{"compound": "adsorbed CCHCH(O)CHC on Ir(111)", "method": "rev-vdW-DF2", "shortest C-Ir distance (adsorbate C, surface Ir) [angstrom]": 2.01, "shortest O-Ir distance (adsorbate O, surface Ir) [angstrom]": 2.04, "longest intra-adsorbate C-C bond length [angstrom]": 1.53, "d_max(C-H) within the adsorbate [angstrom]": 1.11, "intra-adsorbate C–O bond length [angstrom]": 1.44}